Calculated properties

r2SCAN meta-GGA gives the 12 O atoms (those within 4 Å of the defect) at an O vacancy holding one H (charge -1; as H on metal; the missing O was bonded to 1 In and 2 Ga; nearest metals Ga at 1.6 Å, Ga at 1.8 Å, In at 2.3 Å, Zn at 3.2 Å and Zn at 3.2 Å) in InGaZnO4 in a low-density amorphous state at 4.75 g/cm³ (remark: not checked against measurements; a learned potential made the glass; metals trap two of the electrons, and in HSE06 such forms are almost never as stable as charge +1; without the cell's charged background, about 0.2 eV higher per unit of positive charge) an average initial-state O 1s core-level binding energy shift relative to the same atoms in the defect-free structure of -0.18 eV. PBE0-D3(BJ)/SMD//B3LYP-D4 predicts that aqueous-phase scission of the gallium–arsenic bond in Ga(OH)2(H2O)-AsH2 (a molecular model for GaAs) by H3PO4 (4 extra explicit H2O, [etchant] = 1 M, incoming ligand coordinates to the metal first) (remark: this method missed its lab check; the metal has fewer neighbors than in many solids, so may react far more easily than its film; the metal may hold too few waters; ωB97M-V's barriers on metals are below measured ones) has a maximum Gibbs energy rise from the reactants or any minimum to a later transition state at 25 °C of 70.7 kJ/mol and a common logarithm of the transition-state theory (TST) rate per bond per second in 1 molar etchant at 25 °C of 0.4. optB88-vdW//rev-vdW-DF2 gives the reaction Al(CH3CH(CH2)CH3)3F* → Al(CH3CH(CH2)CH3)2F* + CH3CH(CH2)CH3* on Al-terminated γ-TiAl(110) (remark: the same calculation in rev-vdW-DF2 missed its lab check) an activation energy (Ea) relative to the adsorbed reactant state of 0.74 eV. r²SCAN ΔSCF on r²SCAN+rVV10 geometries predicts that an N atom (bonded to 2 C, and to Mo of the surface) of intact adsorbed 1,2,4-triazole on bare Mo(110) (coverage 0.89 per nm²) (remark: its lab check passed, but had no case like this) has a BE(N 1s) relative to the Fermi edge with single-line experimental calibration of 398.20 eV. CCSD(T)//PBE0-D3(BJ) gives the gas-phase reaction [Li(OEt)]2 → 2 Li(OEt) (remark: not checked against measurements) a reaction enthalpy for dissociation at 298 K of 241.1 kJ/mol. RPBE + a Boltzmann size-effect model gives FeSi-type PdAl (no grain boundaries, completely diffuse surface scattering, orientation average) (remark: not checked against measurements; its bulk resistivity comes from a calculation that missed its lab check; leaves out conduction by topological surface states) a ρ(295 K) of a square wire, w = h = 5 nm of 49.0 μΩ-cm, a ρ(295 K) of a square wire, w = h = 10 nm of 31.4 μΩ-cm, a ρ(295 K) of a square wire, w = h = 20 nm of 22.4 μΩ-cm and a ρ(295 K) of a square wire, w = h = 50 nm of 17.0 μΩ-cm. DFT-LDA gives a MoS2/WS2/MoS2 trilayer with AbA BcB CaC stacking (bottom to top) (stacking written from the bottom layer up, anion sites capitalized, lattice mismatch fully accommodated by strain) (remark: not checked against measurements) a van der Waals gap between the facing atomic planes of layers 1 and 2 from the bottom of 2.922 Å and a van der Waals gap between the facing atomic planes of layers 2 and 3 from the bottom of 2.914 Å. HISS predicts that the point defect Ge_N in wurtzite aluminum nitride (total magnetization (μB): 2 for q = +3, 3 for q = +2) (remark: one charge is never the lowest (negative U); a lower electronic state was found; such values missed their lab check) has a vertical luminescence energy for conduction-band electron capture, initial defect charge +3 of 2.38 eV, a vertical excitation energy from the defect level to the CBM, initial charge state +2 of 6.45 eV, an Eem for hole capture at q = +2 (vertical, if radiative) of 0.17 eV and a vertical optical transition energy for hole ionization at q = +3 of 4.24 eV. DFT (PBEsol) gives the twin boundary on (101) in the C54 phase of TiSi2 (a shortest, c longest) (remark: not checked against measurements) a work of separation per unit area of 3.89 J m-2. RPBE gives a Si dangling bond (backed by two Ge and one O) near the interface of HfO2/SiO2 on Si0.75Ge0.25(001) strained to Si (0.4 Å into the Si0.75Ge0.25 from interface 4, the lower (001) face of Si0.75Ge0.25 against SiO2, total charge 0, reaction: among the atoms of Si-H + HCl, a step that breaks Si-H, O-H and Hf-Cl and forms Si-Cl and H-H) (remark: one path at one site in one model; the products have a lower arrangement; not checked against measurements) a FS energy vs. lone neutral passivated center and HCl(g) of 0.27 eV. DD-PBE0 on r²SCAN geometries gives atomic Ga incorporated interstitially in a-C:H ([H] = 36 at.%) (charge: 0, configurational average over supercells) (remark: not checked against measurements; the glass is a bond-switching model; charge or spin leaves the guest in some cells; a lower path may be missing) a ΔE‡ for 10 Å migration from the lowest-energy site of 2.67 eV. r²SCAN+rVV10 predicts that a C atom (in C2H6Al; bonded to 2 H and Al, and to Si of the surface) of reacted AlMe3 (split into C2H6Al (on Ni and Si) and CH3 (on Si)) on NiSi(010) (clean surface, Pnma indexing, b = shortest axis) (at a coverage of 0.89/nm²) (remark: the thin slab distorts; the surface is metastable, as it has a lower form; other products may be lower) has a C–H bond length of 1.09 Å, a C–Al bond length of 2.00 Å, an adsorbate–substrate bond distance d(C–Si) of 1.87 Å and a height z (z = 0 at the top heavy atom of the adsorbate-free surface) of 1.9 Å. PW6B95-D3(BJ)//ωB97X-D3(BJ) gives the gas-phase reaction HCl + Si(NH2)4 → NH3 + SiCl(NH2)3 (second reactant: a molecular model of an amino group; surface modeled: silicon nitride) (remark: not checked against measurements) a singlet TS enthalpy at 298 K with respect to the isolated reactants (step 2 of 2) of -19.1 kJ/mol. optB88-vdW//rev-vdW-DF2 predicts that the formation of RuO* and chd* from RuO(chd)* on the Ru(10-11) facet (chd: 1,3-cyclohexadiene) (remark: this method puts whole depositions too far uphill) has a ΔrE for separately adsorbed species of -0.06 eV. r²SCAN on HSE06 geometries gives the point defect Ge_Al in alpha-aluminium oxide [#167] (charge -2, spin 1/2, about C3 symmetry, nucleus: O with 3 Al at 1.78 to 1.86 Å, 2.73 Å from the atom with the most spin, mean of 3 alike) (remark: this charge is never the stable one) a CQ(¹⁷O) of 3.22 MHz and an integrated spin magnetization in the atom's Voronoi volume of 0.043 electrons. binary-encounter-Bethe (BEB) theory on Hartree-Fock orbitals with an ωB97M-V threshold predicts that gaseous GaCl2(NEtMe) (name: dichloro(ethylmethylamido)gallium) (remark: not checked against measurements) has a total electron impact ionisation cross-section at 70 eV of 18.4 Å², a total electron impact ionisation cross-section at 100 eV of 18.0 Å², a total electron impact ionisation cross-section at 200 eV of 14.5 Å², a total electron impact ionisation cross-section at 500 eV of 8.67 Å² and a total electron impact ionisation cross-section at 1000 eV of 5.33 Å².